compound & space group & functional & result \\
\hline
KCuFe(PO$_4$)$_2$ & P2$_1$/c, #14 & r²SCAN+U & mean K Bader volume 19.8 Å^3; mean Cu Bader volume 10.4 Å^3; mean Fe Bader volume 7.6 Å^3; mean P Bader volume 2.8 Å^3; mean O Bader volume 14.8 Å^3 \\
K$_2$LaBiS$_4$ & P2/m, #10 & r²SCAN & r2SCAN band gap before spin-orbit correction 2.41 eV \\
Sr$_2$Ni$_2$Ga$_3$ & C2/m, #12 & r²SCAN & elastic stiffness C46 3.5 GPa \\
ZnHfTeO6 & P-31c & r²SCAN & band gap pressure coefficient 39.3 meV/GPa; calculated band gap volume deformation potential -5.02 eV; calculated derivative of the smallest direct gap with respect to ln V -4.41 eV; incompressibility K 128 GPa \\